DFT results

HSE06 hybrid DFT gives MnV10 (C2/m, no. 12) a density of states N(E) averaged over approximately EF ± 0.4 eV of 1.082 states/eV per atom.

rev-vdW-DF2 gives a neutral Ge vacancy defect (Vac_Ge) (site 10 of 13) in ordered Sn0.5Ge6.5C (Cm, no. 8) (48-atom cell, μi = μi(pure element)) (remark: doubtful: it includes the strain energy of another functional's geometry) a defect formation enthalpy ΔHf of -1.49 eV.

DFT (PBEsol) predicts that the (010) surface of Ba6O5F (C2/m) (17.4 Å film) has a density of states N(E) averaged over approximately EF ± 0.2 eV of 0.271 states/eV per atom.

r2SCAN meta-GGA gives GeSi2Ti5 (Ama2, no. 40) a density of states N(E) averaged over approximately EF ± 0.4 eV of 0.645 states/eV per atom.

vdW-DF3-opt1 predicts that the (110) surface plane of Cd2OS (I-42d, no. 122) (t_film = 7.7 Å) (remark: doubtful: it includes the strain energy of another functional's geometry) has an E_surf of 0.67 J/m2.

HSE06 hybrid DFT predicts that a neutral Ga vacancy defect (Vac_Ga) (next to 3 P and 1 Sb) in Ga2In4P3Sb3 (P1, no. 1) (36-atom simulation cell) has a density of states N(E) averaged over approximately EF ± 0.4 eV of 0.102 states/eV per atom.

SOGGA predicts that Mg substituting for Zn in TaNi9Zn2 (P4/mmm) (1 in 8) has a density of states N(E) averaged over approximately EF ± 0.4 eV of 0.979 states/eV per atom, a spin polarization near EF of -27.75 %, a total spin magnetic moment of the cell of 6.995 Bohr magnetons and a highest spin magnetic moment among all atomic sites of 0.400 Bohr magnetons.

r2SCAN meta-GGA predicts that a neutral Si interstitial in Ca5InSi2 (Fmmm) (32-atom cell) has a density of states N(E) averaged over approximately EF ± 0.4 eV of 0.506 states/eV per atom.

vdW-DF3-opt1 predicts that the (111) surface plane of In2Mg6N (Fm-3m, no. 225) (t_film = 20.4 Å) has a density of states N(E) averaged over approximately EF ± 0.2 eV of 0.417 states/eV per atom.

r2SCAN meta-GGA predicts that Se substituting for As (site 5 of 5) in In8PAs7 (Pmm2) (1 in 14) has a substitutional energy of 0.11 eV.

HISS gives the (11-20) surface of Hf2TiNbN4 (R3m) (7.8 Å film) a theoretical band-gap energy of 0.00 eV.

r²SCAN+SOC gives Pd at the Ru position (Pd_Ru) in PtRu3 (P6_3/mmc, no. 194) (1 out of 18) (remark: doubtful: it includes the strain energy of another functional's geometry) a substitutional energy of 0.40 eV.

DFT (PBEsol) predicts that the (11-20) surface plane of BaF6Os (R-3m, no. 166) (t_film = 11.3 Å) has an E_surf of 0.19 J/m2.

r²SCAN+SOC predicts that Ti at the Ir position (Ti_Ir) in D019 Ir3Mo (1 out of 18) has a density of states N(E) averaged over approximately EF ± 0.4 eV of 0.671 states/eV per atom.

HSE06 hybrid DFT predicts that Cr at the B position (Cr_B) in cubic boron nitride (1 out of 27) has a theoretical largest energy gap near the Fermi level of 2.462 eV, a total spin magnetic moment of the cell of 3 Bohr magnetons and a highest spin magnetic moment among all atomic sites of 2.667 Bohr magnetons. When undoped BN (zincblende, F-43m) is measured, the band gap is 6.3 eV (single crystal, indirect, band edge emission).

MS0 gives the (001) surface plane of calcium metagermanate (CaGeO3) (C2/c, no. 15) (t_film = 10.7 Å) a VBM depth below vacuum of 5.82 eV.

DFT (PBEsol) gives the (110) surface plane of chalcopyrite silver indium diselenide (I-42d, no. 122) (t_film = 4.3 Å) an E_surf of 0.30 J/m2.

HSE06 hybrid DFT gives a neutral N vacancy defect (Vac_N) (3-fold site) in NaHCN2 (Pbcm, no. 57) (40-atom cell, μi = μi(pure element)) a defect formation enthalpy ΔHf of 2.83 eV.

OFR2 predicts that CoGaRuV (F-43m, no. 216) (remark: doubtful: it includes the strain energy of another functional's geometry) has an E_f of -0.36 eV per atom.

MACE-MPA-0 (machine-learned potential) gives Ir2PbSn (Amm2, no. 38) an average volume per atom of 20.8 Å³ per atom.

PBEsol+SOC gives Zr substituting for Pb in PbSe2 (I4/mcm) (1 in 8) (remark: doubtful: it includes the strain energy of another functional's geometry) a substitutional energy of -1.98 eV.

r2SCAN meta-GGA predicts that the (100) surface of Li2EuGeS4 (I-42m) (9.7 Å film) has a magnetization M of 0.88 μ_B/atom.

MACE-MPA-0 (machine-learned potential) predicts that ordered K0.25Li1.75O (P-43m, no. 215) has a highest zone-center phonon frequency of the computed cell of 583.2 cm-1.

B1WC predicts that MgZn2HgSe2Te2 (Pm) has an average volume per atom of 27.5 Å³ per atom.

DFT (PBEsol) gives the (110) surface of ZrTi2Fe3 (P4/mmm) (8.4 Å film) an electron work function of 4.35 eV.

r²SCAN+SOC gives the (100) surface plane of InPd2Y2 (P4/mbm, no. 127) (t_film = 3.8 Å) (remark: doubtful) a density of states N(E) averaged over approximately EF ± 0.2 eV of 0.696 states/eV per atom.

DFT (PBEsol) predicts that the (11-20) surface plane of LaO6RuSb (P312, no. 149) (t_film = 5.3 Å) has an EA of 5.38 eV.

r²SCAN+rVV10 gives Sc substituting for Sb in SnSb2Te4 (R-3m) (1 in 8) an a-axis length of 4.321 Å, a c lattice constant of 42.12 Å, a mean dopant–neighbour distance over the 6 closest atoms of 2.970 Å and a ΔV/V (per-atom volumes) of -0.440 %.

DFT (PBEsol) predicts that Sn at the Co position (Sn_Co) in gamma′-Co3Ti (1 out of 24) (remark: doubtful) has a total spin magnetic moment of the cell of 7.265 Bohr magnetons.

HISS+SOC predicts that the (100) surface of Cd5S4Se (I-4) (9.3 Å film) has a theoretical Eg^dir of 2.405 eV.

DFT (PBEsol) gives a neutral Ni-on-Al antisite (next to 6 Ni) in Zr2PdNi3Al2 (P3m1) (32-atom cell, from the pure elements) a defect formation enthalpy ΔHf of 1.42 eV.

DFT (PBEsol) predicts that the (100) surface plane of CoTi3 (Imm2, no. 44) (t_film = 5.7 Å) has a mean nearest-neighbour distance of 2.316 Å, a slab thickness between the outermost nuclei of 4.342 Å and a minimum interatomic distance of 2.248 Å.